## Cu2O(SO4) [Fddd]
r²SCAN results
largest altermagnetic splitting between spin-up and spin-down bands: 0.38 eV
mean altermagnetic spin-splitting energy ⟨ΔE⟩: 0.058 eV
E(lowest non-altermagnetic order) − E(lowest altermagnetic order): 4.3 meV per magnetic atom

## nickel oxide Ni<sub>3</sub>O<sub>4</sub> [Pbam]
r2SCAN+U results
largest altermagnetic splitting between spin-up and spin-down bands: 0.16 eV
mean altermagnetic spin-splitting energy ⟨ΔE⟩: 0.026 eV
E(lowest non-altermagnetic order) − E(lowest altermagnetic order): 1.0 meV per magnetic atom